| Crystal | Space group | System | Functional | Remark | Result |
|---|---|---|---|---|---|
| La3Mn3Al2C2 | P-4m2 | at 12 GPa | GGA-PBEsol | - | volumetric change -13.78 % |
| Mo6SnS8 | R-3 | +1.6% uniaxial strain along [0001] | revTPSS | doubtful | D(E) averaged from about 0.4 eV below to about 0.4 eV above EF 0.459 states/eV per atom |